First-principles data

When Sr₂Ni₅Ga₄ [Fmmm] is calculated with r2SCAN, the Ni 3d orbital occupancy per atom is 8.9, the Ni 3d-band center vs. EF (occupied states) is -1.83 eV, the Ga 4s orbital occupancy per atom is 1.4, the Ga 4s-band center vs. EF (occupied states) is -6.68 eV, the Ga 4p orbital occupancy per atom is 2.5 and the Ga 4p-band center vs. EF (occupied states) is -2.91 eV.
We ran r2SCAN on CoRh₅Ga₄ [P4/mmm] and found that its Ga 4p orbital occupancy per atom is 2.1 and its Ga 4p-band center vs. EF (occupied states) is -4.74 eV.
We ran r2SCAN on HfMoIr₆ [P4/mmm] and found that its Hf 5d orbital occupancy per atom is 3.1, its Hf 5d-band center vs. EF (occupied states) is -3.72 eV, its Mo 4d orbital occupancy per atom is 5.1, its Mo 4d-band center vs. EF (occupied states) is -3.83 eV, its Ir 5d orbital occupancy per atom is 7.9 and its Ir 5d-band center vs. EF (occupied states) is -3.59 eV.
We ran r2SCAN on KErMo₂O₈ [Pbcn] and found that its K 3p orbital occupancy per atom is 6.0, its centre of gravity of the occupied K 3p states with respect to the top of the valence band is -10.85 eV, its Er 5d orbital occupancy per atom is 1.1, its centre of gravity of the occupied Er 5d states with respect to the top of the valence band is -3.01 eV, its Mo 4d orbital occupancy per atom is 3.4 and its centre of gravity of the occupied Mo 4d states with respect to the top of the valence band is -3.81 eV.
When NbRhGa [P6̄m2] is calculated with r2SCAN, the Ga 4p orbital occupancy per atom is 2.3 and the Ga 4p-band center vs. EF (occupied states) is -3.24 eV.
We ran r2SCAN on Sr₂Pt₄Sn₃Ge [P4̄m2] and found that its Ge 4s orbital occupancy per atom is 1.6, its Ge 4s-band center vs. EF (occupied states) is -8.65 eV, its Ge 4p orbital occupancy per atom is 3.0 and its Ge 4p-band center vs. EF (occupied states) is -3.26 eV.
We ran r²SCAN+rVV10 on CsK₃ZnSb₂ [P6₃/mmc] and found that its Sb 5s orbital occupancy per atom is 1.8, its centre of gravity of the occupied Sb 5s states with respect to the top of the valence band is -7.94 eV, its Sb 5p orbital occupancy per atom is 4.7 and its centre of gravity of the occupied Sb 5p states with respect to the top of the valence band is -0.80 eV.
We ran r2SCAN on RbBaSiO₃(OH) [P2₁] and found that its Si 3p orbital occupancy per atom is 1.0, its centre of gravity of the occupied Si 3p states with respect to the top of the valence band is -3.39 eV, its O 2p orbital occupancy per atom is 5.3 and its centre of gravity of the occupied O 2p states with respect to the top of the valence band is -2.01 eV.
We ran r²SCAN+U on KMn₃FeO₈ [Cm] and found that its O 2p orbital occupancy per atom is 5.0 and its centre of gravity of the occupied O 2p states with respect to the top of the valence band is -3.26 eV.
When K2Os3NbO12 [C2] is calculated with r2SCAN, the O 2p orbital occupancy per atom is 4.8 and the centre of gravity of the occupied O 2p states with respect to the top of the valence band is -4.23 eV.
We ran r²SCAN+rVV10 on Ba₄RhI₄ [C2/m] and found that its Ba 5p orbital occupancy per atom is 6.0, its Ba 5p-band center vs. EF (occupied states) is -14.61 eV, its Rh 4d orbital occupancy per atom is 9.1, its Rh 4d-band center vs. EF (occupied states) is -1.96 eV, its I 5p orbital occupancy per atom is 5.7 and its I 5p-band center vs. EF (occupied states) is -4.62 eV.
When LaYIn₆ [P6̄m2] is calculated with r2SCAN, the In 5s orbital occupancy per atom is 1.1, the In 5s-band center vs. EF (occupied states) is -5.34 eV, the In 5p orbital occupancy per atom is 1.9 and the In 5p-band center vs. EF (occupied states) is -2.95 eV.
We ran r2SCAN on Pd₃Cu₅ [Cmmm] and found that its Pd 4d orbital occupancy per atom is 9.5, its Pd 4d-band center vs. EF (occupied states) is -2.73 eV, its Cu 3d orbital occupancy per atom is 9.8 and its Cu 3d-band center vs. EF (occupied states) is -2.33 eV.
We ran r2SCAN on YPd₂B₂C (yttrium palladium borocarbide) [I4/mmm] and found that its Y 4d orbital occupancy per atom is 1.8, its Y 4d-band center vs. EF (occupied states) is -3.58 eV, its Pd 4d orbital occupancy per atom is 9.1, its Pd 4d-band center vs. EF (occupied states) is -4.21 eV, its B 2p orbital occupancy per atom is 2.5 and its B 2p-band center vs. EF (occupied states) is -5.18 eV.
We ran r²SCAN+U on Ra₂MnPaO₆ [I4/mmm] and found that its Mn 3d orbital occupancy per atom is 4.9, its centre of gravity of the occupied Mn 3d states with respect to the top of the valence band is -3.61 eV, its Pa 6d orbital occupancy per atom is 1.8, its centre of gravity of the occupied Pa 6d states with respect to the top of the valence band is -3.76 eV, its Pa 5f orbital occupancy per atom is 1.6 and its centre of gravity of the occupied Pa 5f states with respect to the top of the valence band is -2.44 eV.
When Mg₃RhIn₃ [P6₃/mmc] is calculated with r2SCAN, the Rh 4d orbital occupancy per atom is 8.8, the Rh 4d-band center vs. EF (occupied states) is -2.47 eV, the In 5s orbital occupancy per atom is 1.3, the In 5s-band center vs. EF (occupied states) is -5.49 eV, the In 5p orbital occupancy per atom is 2.4 and the In 5p-band center vs. EF (occupied states) is -3.03 eV.
When Cs₄(O₂)₆Cl [Im3̄] is calculated with r2SCAN, the Cs 5p orbital occupancy per atom is 6.0, the centre of gravity of the occupied Cs 5p states with respect to the top of the valence band is -8.12 eV, the Cl 3p orbital occupancy per atom is 5.8, the centre of gravity of the occupied Cl 3p states with respect to the top of the valence band is -1.73 eV, the O 2p orbital occupancy per atom is 4.0 and the centre of gravity of the occupied O 2p states with respect to the top of the valence band is -5.28 eV.
We ran r2SCAN on HfTi₂Ni₃PdAs₄ [Pm] and found that its Pd 4d orbital occupancy per atom is 9.1, its Pd 4d-band center vs. EF (occupied states) is -4.07 eV, its As 4s orbital occupancy per atom is 1.6, its As 4s-band center vs. EF (occupied states) is -12.33 eV, its As 4p orbital occupancy per atom is 3.8 and its As 4p-band center vs. EF (occupied states) is -4.49 eV.
When CsAgCu₂S₂ [C2/m] is calculated with r²SCAN+rVV10, the S 3p orbital occupancy per atom is 5.0 and the centre of gravity of the occupied S 3p states with respect to the top of the valence band is -3.20 eV.
When BaRhSn2Ge [I4mm] is calculated with r2SCAN, the Ba 5p orbital occupancy per atom is 6.0, the Ba 5p-band center vs. EF (occupied states) is -13.35 eV, the Rh 4d orbital occupancy per atom is 8.5, the Rh 4d-band center vs. EF (occupied states) is -2.42 eV, the Sn 5s orbital occupancy per atom is 1.5 and the Sn 5s-band center vs. EF (occupied states) is -7.09 eV.
When SrZrNi2As2 [P63/mmc] is calculated with r2SCAN, the Zr 4d orbital occupancy per atom is 3.0, the Zr 4d-band center vs. EF (occupied states) is -2.83 eV, the Ni 3d orbital occupancy per atom is 9.0, the Ni 3d-band center vs. EF (occupied states) is -1.88 eV, the As 4s orbital occupancy per atom is 1.6 and the As 4s-band center vs. EF (occupied states) is -11.73 eV.
We ran r²SCAN+rVV10 on La2NTe [P4/nmm] and found that its La 5d orbital occupancy per atom is 1.7, its La 5d-band center vs. EF (occupied states) is -3.11 eV, its La 4f orbital occupancy per atom is 0.2, its La 4f-band center vs. EF (occupied states) is -2.90 eV, its N 2p orbital occupancy per atom is 3.8 and its N 2p-band center vs. EF (occupied states) is -3.35 eV.
When NH₄Ho(SO₄)₂·H₂O [P2₁/c] is calculated with r2SCAN, the S 3p orbital occupancy per atom is 1.2, the centre of gravity of the occupied S 3p states with respect to the top of the valence band is -5.96 eV, the O 2p orbital occupancy per atom is 4.9 and the centre of gravity of the occupied O 2p states with respect to the top of the valence band is -2.82 eV.
We ran r2SCAN on LaRhAu [P2₁/c] and found that its Au 5d orbital occupancy per atom is 9.6 and its Au 5d-band center vs. EF (occupied states) is -4.61 eV.
We ran r2SCAN on Sc₄SiAsTe₂ [P2/m] and found that its As 4p orbital occupancy per atom is 4.1, its As 4p-band center vs. EF (occupied states) is -3.26 eV, its Te 5s orbital occupancy per atom is 1.7, its Te 5s-band center vs. EF (occupied states) is -12.24 eV, its Te 5p orbital occupancy per atom is 4.7 and its Te 5p-band center vs. EF (occupied states) is -3.85 eV.
We ran r2SCAN on Y2MgPd9 [P4/mmm] and found that its Y 4d orbital occupancy per atom is 2.0, its Y 4d-band center vs. EF (occupied states) is -2.77 eV, its Pd 4d orbital occupancy per atom is 9.4 and its Pd 4d-band center vs. EF (occupied states) is -2.52 eV.
When TiNb2O7 [Cm] is calculated with r2SCAN, the Ti 3d orbital occupancy per atom is 1.9, the centre of gravity of the occupied Ti 3d states with respect to the top of the valence band is -3.28 eV, the Nb 4d orbital occupancy per atom is 2.5, the centre of gravity of the occupied Nb 4d states with respect to the top of the valence band is -4.32 eV, the O 2p orbital occupancy per atom is 4.8 and the centre of gravity of the occupied O 2p states with respect to the top of the valence band is -2.93 eV.
When CsUNbO₆ [P2₁/c] is calculated with r2SCAN, the Cs 5p orbital occupancy per atom is 6.0, the centre of gravity of the occupied Cs 5p states with respect to the top of the valence band is -5.77 eV, the U 6d orbital occupancy per atom is 1.7, the centre of gravity of the occupied U 6d states with respect to the top of the valence band is -3.07 eV, the U 5f orbital occupancy per atom is 2.6 and the centre of gravity of the occupied U 5f states with respect to the top of the valence band is -1.59 eV.
We ran r²SCAN+U on Cu2Mg3(AsO4)3 [C2/c] and found that its O 2p orbital occupancy per atom is 5.1 and its centre of gravity of the occupied O 2p states with respect to the top of the valence band is -3.98 eV.
When Zr₄Pd₂In₅ [P2/m] is calculated with r2SCAN, the Zr 4d orbital occupancy per atom is 3.0, the Zr 4d-band center vs. EF (occupied states) is -1.98 eV, the Pd 4d orbital occupancy per atom is 9.2, the Pd 4d-band center vs. EF (occupied states) is -3.79 eV, the In 5s orbital occupancy per atom is 1.1 and the In 5s-band center vs. EF (occupied states) is -5.89 eV.
When Rh₃SnB [R3̄m] is calculated with r2SCAN, the B 2p orbital occupancy per atom is 2.2 and the B 2p-band center vs. EF (occupied states) is -4.39 eV.
We ran r²SCAN+rVV10 on EuZrI₆ [C2/c] and found that its Eu 5d orbital occupancy per atom is 1.4, its Eu 4f orbital occupancy per atom is 6.9, its centre of gravity of the occupied Eu 4f states with respect to the top of the valence band is -0.08 eV, its Zr 4d orbital occupancy per atom is 2.6, its I 5p orbital occupancy per atom is 5.2 and its centre of gravity of the occupied I 5p states with respect to the top of the valence band is -3.17 eV.